compound & case & method & remark & shortest bond length O-Al [Å] & longest bond length O-Al [Å] & bond length O-Ta (to the adsorbate) [Å] \\
\hline
a-Al2O3 functionalized with OH at 7.2 groups/nm² & surface O atom (bonded to 3 Al, and to Ta of the adsorbate; 1.7 Å below the adsorbate-free surface's top heavy atom) beside intact adsorbed TaF5, coverage 0.90 per nm² & r2SCAN+rVV10 & one small patch, and a learned potential made the glass; the surface is metastable, as it has a lower form; a bond of the surface opens & 1.87 & 2.02 & 2.21 \\